At the rMS-RPBEl level, Au5In (space group R32) shows a formation energy per atom of -0.1 eV/atom.